DFT results

Ru(EtCp)2 adsorbed on bare anatase TiO2(101), coverage 0.52 per nm², intact | r2SCAN+rVV10 (remark: the gap nearly closes, so it's sensitive to the cell and method) | shortest bond length between an H atom of the adsorbate and an Ti atom of the surface 2.40 Å | largest change in Ru-C bond length on adsorption -0.012 Å